Calculated properties

MgHfZrAg, (110)-oriented film, ~9 Å thick, outermost Ag replaced by Au / DFT-r2SCAN / WF: 3.77 eV
(100)-oriented LaFeSn3 surface (space group I4mm, tetragonal), slab thickness = 4.7 Å / DFT-HSE06 / WF: 3.83 eV